With DFT-r2SCAN, we obtain for Ba2FeBiO6 [Fm-3m] (remark: not the ground state) a cell parameter a of 8.286 Å, a theoretical density of 7.420 g/cm³, a mean nearest-neighbor separation of 2.140 Å and a smallest interatomic separation of 1.899 Å.
Calculations on YScAuAg [F-43m] with DFT-r2SCAN yield a cell parameter a of 7.007 Å.
Calculations on a Te_As center (site 2 of 2) in Ga5N2PAs2 [R3m] (1 in 8) with DFT-r2SCAN yield a cell parameter a of 3.686 Å, a c-axis lattice parameter of 45.32 Å, a mean distance between the dopant and its 4 nearest neighbours of 2.576 Å and a relative change in mean atomic volume of 1.922 %.
With DFT-r2SCAN, we obtain for Sr3Al2Hf3O12 [R3] a cell parameter a of 9.170 Å and a c-axis lattice parameter of 10.87 Å.
With DFT-r2SCAN, we obtain for a Pb_Nb center in δ′-NbN (1 in 18) a cell parameter a of 2.997 Å, a c-axis lattice parameter of 5.619 Å, a mean distance between the dopant and its 6 nearest neighbours of 2.440 Å and a relative change in mean atomic volume of 2.539 %.
With r²SCAN+D3(BJ), we obtain for an I_Se center (site 1 of 5) in Nb2W2S3Se5 [Pm] (1 in 10) a cell parameter a of 5.793 Å, a b-axis length of 3.350 Å, a c-axis lattice parameter of 12.82 Å, a mean distance between the dopant and its 3 nearest neighbours of 2.769 Å and a relative change in mean atomic volume of 1.613 %.
Calculations on KBO2 [R-3c] with DFT-HSE06 yield a cell parameter a of 12.77 Å and a c-axis lattice parameter of 7.451 Å. As measured, it has a = 12.76, c = 7.34 Å (X-ray diffraction).
With DFT-r2SCAN, we obtain for a Cu_Pt center in Ru2PtGa4 [I4/mmm] (1 in 4) a cell parameter a of 5.935 Å, a c-axis lattice parameter of 5.989 Å, a mean distance between the dopant and its 8 nearest neighbours of 2.523 Å and a relative change in mean atomic volume of -0.914 %.
Calculations on a Ca_Sr center in Sr2Pd3 [C2/c] (1 in 12) with DFT-r2SCAN yield a cell parameter a of 5.582 Å, a b-axis length of 10.05 Å, a c-axis lattice parameter of 8.284 Å, a mean distance between the dopant and its 15 nearest neighbours of 3.396 Å and a relative change in mean atomic volume of -0.804 %.
Calculations on a Ga_Pt center in CrPtPd6 [P4/mmm] (1 in 4) with DFT-r2SCAN yield a cell parameter a of 5.497 Å, a c-axis lattice parameter of 3.927 Å, a mean distance between the dopant and its 12 nearest neighbours of 2.740 Å and a relative change in mean atomic volume of -0.295 %.
With DFT-HSE06, we obtain for Te substituting for I in Li3BrI2 [Imm2] (1 in 18) a cell parameter a of 4.353 Å, a b-axis length of 13.27 Å, a c-axis lattice parameter of 6.252 Å, a mean distance between the dopant and its 4 nearest neighbours of 2.810 Å and a relative change in mean atomic volume of -0.019 %.
Calculations on a (001) thin film of La3RhSe2 (about 9 Å thick (on the ordered crystal's own axes)) with DFT-PBEsol yield a cell parameter a of 4.263 Å, a mean nearest-neighbor separation of 2.842 Å and a height difference Δz between the highest and lowest atoms of 6.154 Å.